rhodium aluminide [Pm3̄m, no. 221] by RPBE on rescaled r2SCAN geometries (remark: not checked against measurements) -> bulk ballistic G/A along [001] (T = 300 K) 0.479 ×10¹⁵ S/m²